Computed values

r²SCAN predicts that CaIr2Al2 [P4/mbm] has a density of states at the Fermi level with spin-orbit coupling of 0.29 per eV per atom and an E_coh (SOC) of 5.21 eV/atom.
r²SCAN predicts that BaCuP [P63/mmc, No. 194] has a N_5d(E_F) of Ba in states/(eV·Ba atom) of 0.15, a N_3d(E_F) of Cu in states/(eV·Cu atom) of 0.042 and a N_3p(E_F) of P in states/(eV·P atom) of 0.092.
r²SCAN predicts that Zr2TiNi4As4 [Pm, No. 6] has a N_4d(E_F) of Zr in states/(eV·Zr atom) of 0.26, a N_3d(E_F) of Ti in states/(eV·Ti atom) of 0.43, a N_3d(E_F) of Ni in states/(eV·Ni atom) of 0.19, a N_4s(E_F) of As in states/(eV·As atom) of 0.006 and a N_4p(E_F) of As in states/(eV·As atom) of 0.070.
r²SCAN predicts that wolframite-type NaScW2O8 has a W–O nearest-neighbor distance of 1.73 Å, a Sc–O nearest-neighbor distance of 2.03 Å and a Na–O nearest-neighbor distance of 2.33 Å.
r2SCAN+rVV10 shifted to the HSE06 gap predicts that Li3TaS4 [P-43m, No. 215] has a n(0) of 1.92, a high-frequency dielectric constant ε_∞ of 3.67, a refractive index at 589 nm of 1.99, a V-number of 18, a photon energy at which the direct absorption coefficient reaches 1 μm⁻¹ of 4.49 eV and a calculated absorption onset energy minus bandgap of 0.32 eV.
r2SCAN shifted to the HSE06 gap gives KCuPdO2 [Imma, No. 74] a photon energy at which the direct absorption coefficient reaches 1 μm⁻¹ of 3.22 eV, a calculated absorption onset energy minus bandgap of 0.52 eV, a photon energy at which the direct absorption coefficient reaches 10 μm⁻¹ of 3.29 eV, an α at 589 nm (direct transitions only) of 0.00 per μm and a photovoltaic efficiency limit of a 0.5 μm film from direct optical transitions of 2.2 %.
r²SCAN predicts that Mg6IrPt5 [Cmmm, No. 65] has a Mg–Ir nearest-neighbor distance of 2.70 Å and a Mg–Pt nearest-neighbor distance of 2.71 Å.
r2SCAN+U predicts that Mn3Cr2Nb(PO4)6 [P1, No. 1] has a maximum local spin magnetic moment μ_spin within a sphere of 4.13 μ_B.